Calculated properties

According to DFT (LDA), the (100) surface of Ag2CuSnTe4 in I-42m (12.2 Å film) has a density of states within about 0.2 eV of the Fermi level of 0.421 states/eV per atom.
At the hybrid DFT (HSE06) level, a (0001)-oriented surface of In$_{2}$Se (indium(I) selenide) in No. 164 (film thickness 11.1 Å) shows a density of states within about 0.2 eV of the Fermi level of 0.369 states/eV per atom.
According to WC, TiNb$_{2}$C$_{2}$ in No. 15 has a density of states within about 0.2 eV of the Fermi level of 0.606 states/eV per atom.
At the HISS level, Mg$_{3}$VRh$_{4}$ in No. 166 shows a density of states within about 0.2 eV of the Fermi level of 0.399 states/eV per atom.
At the mBEEF level, a (110)-oriented HfNbTi$_{3}$C$_{5}$ surface in No. 107 (film thickness 8.8 Å) shows a density of states within about 0.2 eV of the Fermi level of 0.210 states/eV per atom.
At the hybrid DFT (HSE06) level, a (11-20)-oriented Hf$_{2}$NiCu$_{3}$Ga$_{2}$ surface in No. 156 (film thickness 8.2 Å) shows a density of states within about 0.2 eV of the Fermi level of 0.537 states/eV per atom.
At the rVV10 level, a sheet of Hf3PtS4Te4 in P2/m (2 layers) shows a density of states within about 0.2 eV of the Fermi level of 0.311 states/eV per atom.
According to DFT (PBEsol), a (11-20)-oriented CuO$_{2}$Br surface in No. 166 (film thickness 7.9 Å) has a density of states within about 0.2 eV of the Fermi level of 0.748 states/eV per atom, a spin polarisation near the Fermi level of -4.99 % and a largest spin moment on one atom of 0.299 μB.
According to vdW-DF2, a free-standing 2D crystal of ZrTiSe$_{2}$Te$_{2}$ in No. 6 (1 monolayer) (remark: doubtful) has a density of states within about 0.2 eV of the Fermi level of 0.276 states/eV per atom.
According to DFT (r2SCAN), a (10-10)-oriented surface of ReO$_{3}$ (rhenium trioxide) in No. 191 (film thickness 15.4 Å) has a density of states within about 0.2 eV of the Fermi level of 0.220 states/eV per atom.
At the DFT (PBEsol) level, a (100)-oriented YPd$_{3}$Au$_{4}$ surface in No. 71 (film thickness 4.0 Å) shows a density of states within about 0.2 eV of the Fermi level of 0.392 states/eV per atom.
At the optPBE-vdW level, a (101)-oriented Sr$_{5}$AgZn$_{4}$ surface in No. 123 (film thickness 14.9 Å) shows a density of states within about 0.2 eV of the Fermi level of 0.741 states/eV per atom.
At the DFT (r2SCAN) level, a (001) film of InSn2 (about 7 Å thick) (remark: doubtful) shows a density of states within about 0.2 eV of the Fermi level of 0.649 states/eV per atom.
At the hybrid DFT (HSE06) level, a thin (001)-oriented layer of Au$_{5}$Zn$_{2}$Ga$_{2}$ (thickness ≈ 10 Å, indices referred to the ordered cell, Ag substituted for the outermost Au) shows a density of states within about 0.2 eV of the Fermi level of 0.190 states/eV per atom.
At the r2SCAN+SOC level, a (010)-oriented RhCu$_{5}$ surface in No. 12 (film thickness 7.3 Å) shows a density of states within about 0.2 eV of the Fermi level of 0.490 states/eV per atom.
According to optB86b-vdW, La3Ru2Cu4 in C2/m has a density of states within about 0.2 eV of the Fermi level of 0.641 states/eV per atom.
At the DFT (r2SCAN) level, a thin (010)-oriented layer of MgCoGa$_{2}$ (thickness ≈ 7 Å, indices referred to the ordered cell, Sn substituted for the outermost Ga) shows a density of states within about 0.2 eV of the Fermi level of 0.619 states/eV per atom.
At the DFT (r2SCAN) level, a thin (110)-oriented layer of ScTiCo$_{2}$ (t ≈ 8 Å, outermost Sc atoms replaced with Y) (remark: doubtful) shows a density of states within about 0.2 eV of the Fermi level of 0.599 states/eV per atom, a spin polarisation near the Fermi level of -11.81 % and a largest spin moment on one atom of 1.062 μB.
At the DFT (LDA) level, a (0001)-oriented Mg$_{4}$IrCu$_{2}$ surface in No. 166 (film thickness 21.1 Å) shows a density of states within about 0.2 eV of the Fermi level of 0.505 states/eV per atom.
According to r2SCAN+D3(BJ)+SOC, a (0001)-oriented Ba$_{2}$Sr$_{7}$ surface in No. 164 (film thickness 12.3 Å) (remark: doubtful) has a density of states within about 0.2 eV of the Fermi level of 1.488 states/eV per atom.
According to DFT (r2SCAN), the (100) surface of SrLa4Te5 in I4/mmm (6.8 Å film) has a density of states within about 0.2 eV of the Fermi level of 0.526 states/eV per atom.
At the AM05 level, a thin (001)-oriented layer of Ti$_{5}$MoMn$_{6}$ (~12 Å thick ({110} of the parent cubic lattice)) shows a density of states within about 0.2 eV of the Fermi level of 1.082 states/eV per atom, a spin polarisation near the Fermi level of -15.15 % and a largest spin moment on one atom of 1.536 μB.
According to hybrid DFT (HSE06), the (100) surface of MoCoNi2Si5 in Imm2 (5.7 Å film) has a density of states within about 0.2 eV of the Fermi level of 0.217 states/eV per atom.
According to HISS, the (11-20) surface of Sc4GaGeC2 in P-6m2 (4.9 Å film) has a density of states within about 0.2 eV of the Fermi level of 0.081 states/eV per atom.